Q: What does PBE give for ordered PbS0.25Se0.75 in P4/mmm (-3% strain applied along the [001] axis)?
A: The axial stress under uniaxial loading (tensile positive) is -4.310 GPa.

Task: estimate the PBE+D3(BJ) result for GaAlP2 in P-4m2 (-1.5% uniaxial strain along [100]).
Answer: V/N 20.2 Å3/atom

Q: What does PBE give for WSiO4 in P-42_1m?
A: The formation energy is -2.07 eV per atom.

Task: estimate the PBEsol result for Li3Ni3AgO8 in R-3m (+1% biaxial strain in the (0001) plane) (remark: doubtful: the average over energy may be far from the value at the Fermi level itself, and can even change the other way).
Answer: DOS within ~0.4 eV of E_F 0.513 states/eV per atom